Simulation summary

Hf3ZrO8 in P1 | r2SCAN | distance to the next valence band: 0.05 eV
AlP in P42/mnm | r2SCAN | distance to the next valence band: 0.00 eV
Rb2H2Se in C2/c | r2SCAN+rVV10 | distance to the next valence band: 0.00 eV
LaIn3S6 in P21/m | r2SCAN | distance to the next valence band: 0.32 eV
C4H12N6O4S2 in C2/c | r2SCAN+rVV10 | distance to the next valence band: 0.10 eV
BiGeSbO6 in P312 | r2SCAN | distance to the next valence band: 1.25 eV
FrCeCuS3 in Cmcm | r2SCAN+rVV10 | distance to the next valence band: 0.00 eV
BaAu2F8 in I422 | r2SCAN | distance to the next valence band: 0.00 eV
La2ZnPdO6 in P21/c | r2SCAN | distance to the next valence band: 0.00 eV
Cd2PCl2 in P21/c | r2SCAN | distance to the next valence band: 0.61 eV
Rb2Cd2Te2Se in C2/m | r2SCAN+rVV10 | distance to the next valence band: 0.08 eV
CsNaHfO3 in Cmcm | r2SCAN | distance to the next valence band: 0.05 eV
Ta2O3(SeO4)2 in R-3m | r2SCAN+rVV10 | distance to the next valence band: 0.00 eV
SrCaZnAs2 in Cmc21 | r2SCAN+rVV10 | distance to the next valence band: 0.00 eV
C11H11N3O2 in Cc | r2SCAN+rVV10 | distance to the next valence band: 0.00 eV
Cs2SiSe2S in C2/m | r2SCAN+rVV10 | distance to the next valence band: 0.00 eV